First-principles data

| compound | case | theory | remark | ⁷¹Ga QCC (C_Q) [MHz] | asymmetry ηQ of the quadrupole coupling tensor |
|---|---|---|---|---|---|
| non-crystalline Ga-Zn oxide of metal composition Ga:Zn = 5:1 | Ga atom (bonded to 4 O; 3.83 Å from the defect) at an O vacancy holding one H (charge +1; as H on metal; the missing O was bonded to 2 Ga and 1 Zn; nearest metals Ga at 1.9 Å, Ga at 2.0 Å, Ga at 3.2 Å, Ga at 3.3 Å and Zn at 3.5 Å) | DFT (r2SCAN) | such values missed their lab check; a learned potential made the glass | 19.6 | 0.34 |